Calculations on Y2Zr2O7 (C2/m) with r²SCAN yield a calculated direct gap E_g,dir of 5.004 eV.
Calculations on LaMoO4 (C2/c, #15) with PBEsol+DMFT yield a largest screened d-shell local moment in the paramagnetic phase of 0.816 μB, a max. instantaneous d moment of 1.639 μB and a quasiparticle mass enhancement factor m*/m_b of 3.038.
With DD-RSH-CAM, we obtain for Ca2BiSbO6 (R3, #146) a calculated band-gap energy of 4.62 eV.
Calculations on Hf2MoSiC4 (P3m1, #156) (under uniaxial strain of +2.25% in the [1-100] direction) with AM05 yield an average volume per atom of 13.6 Å3/atom.